Simulation summary

With DFT (r2SCAN), we obtain for Mn6Cu5AuGa6 (C2/m, no. 12) (closely spaced dopants) a density of states within about 0.4 eV of the Fermi energy of 0.425 states/eV per atom, a spin polarisation in the vicinity of the Fermi level of -51.39 %, a net spin magnetic moment per cell of 44.69 μB and a maximum site-projected spin moment of 4.009 μB.

With DFT-LDA, we obtain for Ru4Al3B2 (P4/mmm, no. 123) a density of states within about 0.4 eV of the Fermi energy of 0.290 states/eV per atom.